First-principles data

| Formula | Space group | System | Functional | Remark | Result |
|---|---|---|---|---|---|
| TiPt2Al | #225 | lattice parameters set to TiCu2Al values | PET-OMAD-S (machine-learned potential) | without LO-TO splitting | top optical phonon 348 cm-1 |
| Sr3PbS4 | #123 | - | SevenNet-0 (machine-learned potential) | - | volume 28 Å³/atom |
| Zn2PN3 | #36 | - | M08-HX | - | computed smallest direct gap 8.157 eV |
| YCu3As2 | #164 | lattice parameters set to YCu3P2 values | r2SCAN | without LO-TO splitting | top optical phonon 252 cm-1 |
| WV4C5 | P-6m2 | - | HSE06 | - | computed band gap 0.0 eV |
| TiTaW2 | #216 | - | HSE06 | - | density of states within about 0.2 eV of the Fermi level 0.874 states/eV per atom; mean Fermi velocity 6.531 10⁵ m/s |
| ZrMo3S6Te2 | #156 | - | r²SCAN+D3(BJ) | - | net moment 0.0 μB/atom |
| Ga3AlNSb2As | Pm | - | optB88-vdW | doubtful: it includes the strain energy of another functional's geometry | energy of mixing from Ga3AlNAs3 and Ga3AlNSb3 in the Pm structure -3.045 meV/atom |